Simulation summary

a neutral Y atom interacting with a neutral Pd atom in vacuum (head-on approach along the lowest potential curve found, at the stated c.m. energy) was studied in scalar-relativistic ωB97M-V (remark: not checked against measurements), where its apsis of the collision at 1000 eV equals 0.676 Å and its apsis of the collision at 3000 eV equals 0.4779 Å. a neutral Y atom interacting with a neutral Ta atom in vacuum (head-on approach along the lowest potential curve found, at the stated c.m. energy) was studied in scalar-relativistic PBE0 (remark: not checked against measurements), where its apsis of the collision at 300 eV equals 0.936 Å, its apsis of the collision at 1000 eV equals 0.695 Å and its apsis of the collision at 3000 eV equals 0.514 Å. Within scalar-relativistic LDA, a neutral P atom interacting with a neutral Pb atom in vacuum (head-on approach along the lowest potential curve found, at the stated c.m. energy) (remark: not checked against measurements) is found to have an apsis of the collision at 300 eV of 0.842 Å, an apsis of the collision at 1000 eV of 0.602 Å and an apsis of the collision at 3000 eV of 0.4195 Å. a neutral He atom interacting with a neutral Y atom in vacuum (head-on approach along the lowest potential curve found, at the stated c.m. energy) was studied in scalar-relativistic MP2 (remark: not checked against measurements), where its apsis of the collision at 1 eV equals 1.855 Å, its apsis of the collision at 3 eV equals 1.530 Å, its apsis of the collision at 10 eV equals 1.222 Å, its apsis of the collision at 30 eV equals 0.934 Å, its apsis of the collision at 100 eV equals 0.646 Å and its apsis of the collision at 300 eV equals 0.4392 Å. an isolated pair of neutral Hg and Bi atoms (lowest electronic state found, head-on collision, by centre-of-mass energy) was studied in scalar-relativistic CCSD(T) (remark: not checked against measurements; lacks spin-orbit coupling, which matters here), where its apsis of the collision at 1 eV equals 2.477 Å, its apsis of the collision at 3 eV equals 2.179 Å, its apsis of the collision at 10 eV equals 1.889 Å, its apsis of the collision at 30 eV equals 1.626 Å and its apsis of the collision at 100 eV equals 1.341 Å. a neutral Ne atom interacting with a neutral K atom in vacuum (head-on approach along the lowest potential curve found, at the stated c.m. energy) was studied in scalar-relativistic ωB97M-V (remark: not checked against measurements), where its apsis of the collision at 1000 eV equals 0.3843 Å and its apsis of the collision at 3000 eV equals 0.234 Å. a neutral C atom interacting with a neutral Ir atom in vacuum (head-on approach along the lowest potential curve found, at the stated c.m. energy) was studied in scalar-relativistic CCSD(T) (remark: not checked against measurements; lacks spin-orbit coupling, which matters here), where its apsis of the collision at 1 eV equals 1.268 Å, its apsis of the collision at 3 eV equals 1.236 Å, its apsis of the collision at 10 eV equals 1.155 Å, its apsis of the collision at 30 eV equals 1.024 Å and its apsis of the collision at 100 eV equals 0.835 Å. Within scalar-relativistic r²SCAN, a neutral C atom interacting with a neutral F atom in vacuum (head-on approach along the lowest potential curve found, at the stated c.m. energy) (remark: not checked against measurements) is found to have an apsis of the collision at 1 eV of 0.929 Å, an apsis of the collision at 3 eV of 0.899 Å, an apsis of the collision at 10 eV of 0.826 Å, an apsis of the collision at 30 eV of 0.715 Å, an apsis of the collision at 100 eV of 0.557 Å and an apsis of the collision at 300 eV of 0.4006 Å.